Computed values

At the r2SCAN level, Y2CdO2Br4 in No. 11 shows an enthalpy of formation of -2.49 eV/atom.

At the r2SCAN level, TiCr2H6 in No. 139 (nonmagnetic calculation) shows an enthalpy of formation of -0.07 eV/atom.

According to r2SCAN, ScTiO2(AsO4) in No. 33 has an enthalpy of formation of -2.66 eV/atom.

At the r2SCAN level, KAuTl2 in No. 194 shows an enthalpy of formation of -0.16 eV/atom.

According to r2SCAN, LaSbO4 in No. 15 has an enthalpy of formation of -2.54 eV/atom.

At the r2SCAN level, Ba2NiTcO6 in No. 225 shows an enthalpy of formation of -2.22 eV/atom.

According to r2SCAN, AgBS3 in Cc has an enthalpy of formation of -0.31 eV/atom.

At the r2SCAN level, Ba3Pb2Pa2O12 in P4/mmm shows an enthalpy of formation of -2.78 eV/atom.

According to PBE, RbPF6 in No. 166 has an enthalpy of formation of -2.78 eV/atom.

According to r2SCAN+rVV10, PtSi2As2 in No. 9 has an enthalpy of formation of -0.39 eV/atom.

At the r2SCAN level, UBeAl in C2/m (no spin) shows an enthalpy of formation of 0.01 eV/atom.

According to r2SCAN+rVV10, Cs2CuBi in No. 63 has an enthalpy of formation of -0.32 eV/atom.

At the r2SCAN+rVV10 level, La2Cu2O5 in C2/c shows an enthalpy of formation of -2.41 eV/atom.

According to r2SCAN, Rb3Cu8Se6 in No. 12 has an enthalpy of formation of -0.56 eV/atom.

At the optB86b-vdW level, (PO2I2)(P2I5) in No. 1 shows an enthalpy of formation of -0.38 eV/atom.

At the r2SCAN+rVV10 level, CsCuHfS3 in No. 63 shows an enthalpy of formation of -1.51 eV/atom.

According to r2SCAN, YMnZn in No. 194 has an enthalpy of formation of -0.21 eV/atom.

At the r2SCAN level, NaSe in P-6m2 shows an enthalpy of formation of -0.97 eV/atom. Experimentally, NaSe (P-62m) has a formation enthalpy of -194.2 kJ/mol.

At the r2SCAN level, HfFe2P in No. 139 shows an enthalpy of formation of -0.14 eV/atom.

At the r2SCAN+U level, Ba3FeOsO7 in Cm shows an enthalpy of formation of -2.30 eV/atom.

At the r2SCAN+rVV10 level, CsGeBr2Cl in No. 31 shows an enthalpy of formation of -1.35 eV/atom.

At the PBE level, V2Si2B2O8(BO3) in No. 155 shows an enthalpy of formation of -2.37 eV/atom.

According to r2SCAN, YZrFe8B2 in P6/mmm has an enthalpy of formation of -0.17 eV/atom.

According to r2SCAN, Mn2Ni2AuSn2 in No. 115 has an enthalpy of formation of -0.18 eV/atom.